Calculated properties

The (102) surface of In2GeS in I-42d was studied in DFT-r2SCAN, where its surface energy σ equals 0.56 J/m².

Within DFT-r2SCAN, the RuAl$_{3}$ (103) surface in I4/mmm is found to have a surface energy σ of 1.41 J/m².

Within r2SCAN+rVV10, the ZnIn$_{22}$SnO$_{32}$ (001) surface in P-42m is found to have a surface energy σ of 0.78 J/m².

Within DFT-r2SCAN, the (105) surface of LiCa5BiS2F10 in I4mm is found to have a surface energy σ of 0.55 J/m².